Computed values

wurtzite AlN [P6₃mc, No. 186], complex formed by B on the Al site and a missing Al atom (B_Al–v_Al), charge 0, spin 3/2, about C1 symmetry, nucleus: Al with 4 N at 1.87 to 1.93 Å, 1.93 Å from the atom with the most spin
functional: PBEsol on HSE06 geometries
remark: the isotropic part lacks core polarization
isotropic component of the aluminum-27 hyperfine interaction: -7.65 MHz
²⁷Al anisotropic hyperfine constant b (A∥ = a + 2b): 0.20 MHz

Ru(acac)3 adsorbed on bare W(110), undissociated, 0.67 molecules/nm²
functional: r2SCAN+rVV10
remark: this method missed its lab check; partly dissociated, with a bond stretched by over 18%; at best metastable, as a reacted form is lower in r2SCAN+rVV10
adsorption energy, negative when adsorption is favourable: -6.57 eV

a-Ta₂O₅ slab with 4.7 surface OH per nm², reaction [C2H3O2]* + Ru(tmm)(CO)3 → [C2H3O2]Ru(tmm)(CO)2* + CO (Ru(tmm)(CO)3 = tricarbonyl(trimethylenemethane)ruthenium) at a full inhibitor layer of acetic acid (bound by AcOH + OH* → C2H3O2* + H2O; 3.9 per nm²), less one molecule per cell,, supercell area 1.27 nm², p_gas = 10 Pa
functional: transition-state theory on HSE06-D3(BJ)//r2SCAN+rVV10
remark: not checked against measurements; one patch of a glass that a learned potential made; the slab has a lower form; with estimated vibrations
Arrhenius desorption energy E_des of the gaseous product, T = 250 °C: 0.17 eV
decadic logarithm of the rate constant for release of the gaseous product from the surface in s⁻¹ at 250 °C: 12.7

Cl_O in amorphous In-Ga-Zn-O (In:Ga:Zn = 1:4:1), fourfold oxygen site, bonds of 1.96 and 1.98 Å to Zn, 2.02 Å to Ga and 2.17 Å to In before defect formation
functional: HISS
remark: a learned potential made the glass; not checked against measurements; one site in one model
V_O filling energy per ½Cl₂ (charge 0 vacant, +1 occupied, ε_F at the CBM, negative if energy is released): -1.39 eV
V_O filling energy per ½Cl₂ (charge +2 vacant, +1 occupied, ε_F at the CBM, negative if energy is released): -2.50 eV

an isolated pair of neutral S and Co atoms, lowest electronic state found, relative to the separate atoms
functional: scalar-relativistic PBE0
remark: not checked against measurements
two-body interaction energy at 1.1 Å separation: 32.89 eV
two-body interaction energy at 1.2 Å separation: 19.99 eV
two-body interaction energy at 1.3 Å separation: 11.50 eV
two-body interaction energy at 1.4 Å separation: 5.514 eV
two-body interaction energy at 1.5 Å separation: 1.631 eV
two-body interaction energy at 1.6 Å separation: -0.808 eV

NZr [Fm-3m, No. 225], Cl bound to the Zr vacancy, Cl adjacent to 6 N and 4 Zr
functional: PBEsol on rescaled r2SCAN geometries
remark: not checked against measurements; the small cell strains the interstitial, raising its energy
binding energy of interstitial chlorine to the vacancy excluding ZPE (positive for attraction): 3.55 eV
energy released when the vacancy captures an interstitial Cl atom (positive if exothermic, with r²SCAN zero-point correction): 3.57 eV

reaction Ti(C2H5)CpCl2* + H* → TiCpCl2* + C2H6* on Al-terminated Al3Ti(110)
functional: harmonic transition-state theory on r2SCAN+rVV10//rev-vdW-DF2
remark: the same calculation in rev-vdW-DF2 missed its lab check on barriers; a bond is so stretched that an adsorbate may be little more than its pieces; the barrier may be far too high, as the path may not begin at the reactant's lowest pose; the path may not begin at the reactant's pose
base-10 logarithm of the per-site forward rate constant in s⁻¹ at 200 °C and unit coverages: 2.1
base-10 logarithm of the per-site forward rate constant in s⁻¹ at 300 °C and unit coverages: 4.0
base-10 logarithm of the per-site forward rate constant in s⁻¹ at 400 °C and unit coverages: 5.4

GeNi [Pnma, No. 62], glide by [100] on the (010) slip plane, 1.72 Å gap between the atomic planes sheared past each other, unit cell with b < a < c
functional: PBEsol on r2SCAN geometries
remark: not checked against measurements
unstable stacking-fault energy, relaxed only along the normal: 1737 mJ/m²

amorphous indium gallium zinc oxide with an atomic ratio of In:Ga:Zn = 4:2:3, In atom (bonded to 6 O at 2.12 to 2.22 Å), quenched sample no. 6, free of defects
functional: r²SCAN
remark: such values missed their lab check, which had only other elements; a learned potential made the glass
C_Q (e²qQ/h) of ¹¹⁵In: 110 MHz
electric field gradient asymmetry parameter: 0.53

solution-phase oxidation by HO₂⁻ of the Ge–Si linkage in GeH(OH)₂–SiH₃ (a cluster mimicking SiGe, with water as solvent), with 3 extra water molecules treated explicitly, 1 mol L⁻¹ etchant, oxidation via a multistep mechanism
functional: LC-ωPBE-D3(BJ)/SMD//B3LYP-D4
remark: this method missed its lab check; ωB97M-V's barriers for Ge and SiGe are far above those from measured etch rates
Δ‡G at 25 °C (greatest increase from the reactants or any preceding local minimum): 65.6 kJ/mol
log10 of the Eyring rate constant per bond (s⁻¹) at 25 °C and 1 M etchant: 1.3

RP Sr₃Hf₂O₇, (001) film at +2% biaxial strain, space group Cmc21, the ideal Ruddlesden-Popper cell's axes a ≤ b
functional: r2SCAN+rVV10
remark: not checked against measurements
lattice parameter a: 4.160 Å
lattice constant b: 4.160 Å
c-axis length: 20.491 Å
volume per formula unit: 177.32 Å3
mean octahedron–anion–octahedron bond angle: 161.8 deg

low-density non-crystalline InGaZnO₄ (mass density 4.75 g/cm³), In atom (with a share of the trapped electrons; neighbours O at 2.03, 2.12 and 2.18 Å; nearest metal Ga at 2.83 Å; 3.03 Å from the defect) at interstitial H (charge -1; as a hydroxyl; nearest metals Ga at 2.6 Å, In at 2.9 Å, In at 3.0 Å, Ga at 3.8 Å and Zn at 3.8 Å)
functional: r2SCAN ΔSCF
remark: not checked against measurements; a learned potential made the glass; metals trap two of the electrons, and in HSE06 such forms are almost never as stable as charge +1; without the cell's charged background, about 0.2 eV higher per unit of positive charge
E_B(In 3d) − ⟨E_B(In 3d, defect-free film)⟩: -0.58 eV

Ru(0001) (clean surface), reaction Hf(NMe2)4 → Hf(NMe2)3* + NMe2* (Hf(NMe2)4 = tetrakis(dimethylamido)hafnium) at a full inhibitor layer of 1-hexyne (bound by BuCCH → C6H9* + ½ H2; 6.3 per nm²), less one molecule per cell,, 1.57 nm² supercell
functional: r2SCAN+rVV10
remark: not checked against measurements; from a constrained structure, not a true saddle
apparent barrier (transition state vs. separated reactants): 5.28 eV
reaction barrier from the adsorbed state: 5.88 eV
shift of the transition-state energy by the inhibitor, inhibited less uninhibited surface, each at its best site: 8.47 eV

amorphous In-Ga-Zn oxide (In:Ga:Zn = 1:1:4), O atom (of a hydroxyl; neighbours Zn at 1.96 Å (which has 4 O), Zn at 2.01 Å (4 O), In at 2.36 Å (5 O); H at 0.980 Å; 0.98 Å from the defect) at interstitial H (charge +1; as a hydroxyl; nearest metals Zn at 2.3 Å, Zn at 2.4 Å, Zn at 2.5 Å, Zn at 2.6 Å and In at 2.7 Å)
functional: LAK on r2SCAN geometries
remark: such values missed their lab check; a learned potential made the glass
NQCC C_Q for ¹⁷O: -5.55 MHz
electric field gradient asymmetry parameter: 0.12

SiC(a) → C(a) + Si(a) over the Al/Rh-terminated RhAl(110) facet
functional: rev-vdW-DF2
remark: not checked against measurements
Δ_rE for separately adsorbed species: 0.34 eV

H atom elimination from IrH(CO)₃ upon gas-phase electron capture to leave the Ir(CO)₃⁻ anion
functional: PBE0-D3(BJ)//ωB97X-D3(BJ)
remark: not checked against measurements
thermodynamic threshold (T = 0 K): 0.66 eV